Simulation summary

Compound  Symmetry  Method  Shear sound speed (polycrystalline) [km/s]  Debye temperature from elastic wave velocities [K]
Ga4PAs2Sb  P-4m2  r2SCAN meta-GGA  2.954  340.3
Pt3Pd6TlCd2  C2/m  GGA-PBEsol  1.682  225.8
LaCo<sub>2</sub>Ga  No. 166  HSE06 hybrid DFT  2.224  270.0
Cd2Zn2STeSe2  Amm2  PET-MAD-S 1.6 (machine-learned potential)  1.962  220.3
ScHf<sub>3</sub>Zr  No. 8  PET-OMAD-S (machine-learned potential)  1.772  212.2
Au4S4IBr3  P1  PET-MAD-S 1.6+D3(BJ) (machine-learned potential)  1.349  150.0
Sr2Ni2In5Sn  C2  MACE-MPA-0 (machine-learned potential)  1.736  197.5
La2Sc4InGa5  I4/mmm  PET-OMat-S (machine-learned potential)  2.012  239.9
InAlB<sub>2</sub>N<sub>4</sub>  No. 25  GGA-PBEsol  5.236  833.8
Ru<sub>3</sub>Pt  No. 221  PET-OMAD-S (machine-learned potential)  3.654  503.7
Zr<sub>4</sub>Fe<sub>2</sub>Pt<sub>2</sub>Bi<sub>3</sub>Sb  No. 5  GGA-PBEsol  2.355  285.9
Al<sub>2</sub>AuCu<sub>9</sub>  No. 164  EAM (force field)  1.454  207.3